## Ir2RhPt [Pmm2]
PET-OMat-S (machine-learned potential) results
remark: without LO-TO splitting
highest phonon wavenumber at q = 0 (without LO–TO splitting): 201 cm^-1

## tetragonal PdCuAs [P4/nmm, No. 129]
DFT (r2SCAN) results
volumetric mass density: 9.103 g/cm3
average nearest-neighbour interatomic distance: 2.564 angstrom
cell length a: 3.773 angstrom
cell length c: 6.276 angstrom
average Cu-site bond length (12 nearest neighbors): 2.655 angstrom

## orthorhombic ordered Cs$_2$Cd$_{0.5}$Hg$_{0.5}$Br [Amm2, No. 38]
hybrid DFT (HSE06) results
calculated bandgap: 0.00 eV

## trigonal Al$_2$In$_4$PSb$_5$ [P3m1, No. 156], -3% biaxial strain in the (0001) plane
PET-OMat-S (machine-learned potential) results
remark: without LO-TO splitting
highest phonon wavenumber at q = 0 (without LO–TO splitting): 315 cm^-1

## monoclinic SnHfTa$_2$Se$_8$ [C2/m, No. 12]
rVV10 results
remark: doubtful: the cell and its end members may not have kept one structure
mixing energy relative to TaSnSe$_4$ and TaHfSe$_4$ in the P2/m structure: 11.61 meV atom⁻¹

## trigonal Al$_3$PSb$_2$ [P3m1, No. 156], -0.8% uniaxial strain along [0001]
DFT (r2SCAN) results
calculated bandgap: 0.66 eV

## tetragonal ordered MoGe$_{0.5}$Si$_{1.5}$ [P4/nmm, No. 129]
PET-OMAD-S (machine-learned potential) results
V/N: 13.7 Å³/atom

## trigonal GaPSiS [P3m1, No. 156]
MGGAC results
calculated bandgap: 1.61 eV

## orthorhombic ordered Be$_2$Zr$_{0.5}$Ti$_{0.5}$ [Immm, No. 71]
DFT (r2SCAN) results
remark: without LO-TO splitting
highest phonon wavenumber at q = 0 (without LO–TO splitting): 636 cm^-1

## monoclinic Sr$_2$Ca$_2$Cd$_2$P$_2$BiSb [Cm, No. 8]
DFT (PBEsol) results
min. optical phonon freq. at Γ (imag. as negative): 39.69 cm^-1

## monoclinic Au$_5$Pt [C2/m, No. 12], at 4 GPa
DFT (PBEsol) results
DOS near E$_F$ (about ±0.2 eV): 0.352 states/eV per atom

## rhombohedral Ni$_4$CaO$_8$ [R$\bar{3}$m, No. 166], -1.5% uniaxial strain along [0001]
DFT (r2SCAN) results
maximum local spin moment: 1.687 μB
energy relative to the unstrained structure: 1.039 meV atom⁻¹
applied uniaxial stress (σ > 0 for tension): -1.862 GPa

## rhombohedral ordered In$_{0.5}$Ga$_{0.5}$P$_{0.75}$Sb$_{0.25}$ [R3m, No. 160]
DFT (PBEsol) results
θ$_D$ from the mean sound velocity: 299.4 K

## Ba5SeS3Te [Cm]
DFT (PBEsol) results
Hill shear modulus: 23.03 GPa
VRH Young's modulus: 58.20 GPa
isotropic Poisson ratio (VRH): 0.264
polycrystalline P-wave velocity: 3.877 km s⁻¹
isotropic aggregate V$_S$: 2.196 km s⁻¹

## orthorhombic PtCo [Pmma, No. 51]
DFT (PBEsol) results
cell length a: 4.254 angstrom
unit-cell parameter b: 2.673 angstrom
cell length c: 4.557 angstrom
volumetric mass density: 16.28 g/cm3
average nearest-neighbour interatomic distance: 2.582 angstrom
observed: PtCo (P4/mmm): density 15.5 g/cm³

## cubic Zn$_2$YCa [Fm$\bar{3}$m, No. 225]
DFT-LDA results
calculated bandgap: 0.00 eV

## NiAs-type CuSn, +1.2% biaxial strain in the (10-10) plane
hybrid DFT (HSE06) results
min. optical phonon freq. at Γ (imag. as negative): 97.13 cm^-1

## rhombohedral NiSiO$_3$ [R3c, No. 161]
DFT (PBEsol) results
remark: doubtful
effective mass of electrons: 4.29 mₑ

## monoclinic ordered Sn$_{0.25}$Ge$_{0.25}$Si$_{0.5}$O$_2$ [C2/m, No. 12]
DFT (PBEsol) results
effective mass of electrons: 0.30 mₑ

## Hg3ZnS2Te2 [Pmm2]
PET-MAD-S 1.6 (machine-learned potential) results
B$_0$: 49 GPa

## trigonal GaCdInF$_6$ [P312, No. 149]
DFT (PBEsol) results
C13: 22.96 GPa
C33: 28.43 GPa
C44: 9.94 GPa
isotropic Poisson ratio (VRH): 0.364
polycrystalline P-wave velocity: 3.282 km s⁻¹
isotropic aggregate V$_S$: 1.517 km s⁻¹

## chalcopyrite InAgS$_2$, -1% uniaxial strain along [100]
mTASK results
calculated E$_g$^dir: 1.764 eV
observed: unstrained InAgS2 (chalcopyrite, I-42d): band gap 1.9 eV (direct, at unspecified low temperature, electroreflectance)

## Ta2Tl [I4/mmm]
DFT (PBEsol) results
DOS near E$_F$ (about ±0.2 eV): 0.710 states/eV per atom
mean Fermi speed: 3.936 10⁵ m/s

## Nb3B2 [P4/mbm]
SevenNet-0 (machine-learned potential) results
formation enthalpy: -0.65 eV/atom

## cubic MgTe [F$\bar{4}$3m, No. 216]
DFT (r2SCAN) results
cell length a: 6.463 angstrom
volumetric mass density: 3.737 g/cm3
average nearest-neighbour interatomic distance: 2.799 angstrom
min. NN distance for Mg: 2.799 angstrom
observed: a = 6.42 Å (zincblende); MgTe (wurtzite, P63mc): density 3.85 g/cm³

## tetragonal InCuSn$_2$ [P4/mmm, No. 123]
DFT (r2SCAN) results
(ρλ)_c: 8.828 10⁻¹⁶ Ω m²

## 1T-PtS$_2$ [P$\bar{3}$m1, No. 164]
HSEsol results
calculated bandgap: 1.09 eV
observed: band gap 0.95 eV (layer-type structure)

## ScAlN2 [C2/m], +2% uniaxial strain along [100]
TM results
energy relative to the unstrained structure: 5.230 meV atom⁻¹
applied uniaxial stress (σ > 0 for tension): 8.860 GPa

## B2 RhAl [Pm-3m]
MS-PBEl results
DOS near E$_F$ (about ±0.2 eV): 0.247 states/eV per atom
mean Fermi speed: 5.221 10⁵ m/s

## orthorhombic NiPtSi$_2$ [Pmc2$_1$, No. 26]
rev-vdW-DF2 results
V/N: 13.7 Å³/atom

## cubic AlSrO$_3$ [Pm$\bar{3}$m, No. 221]
WC results
min. optical phonon freq. at Γ (imag. as negative): 208.6 cm^-1

## tetragonal InRhSc$_4$ [P4/mmm, No. 123], on the lattice of Hf4RhIn
DFT (r2SCAN) results
magnetization M: 0.42 μ_B/atom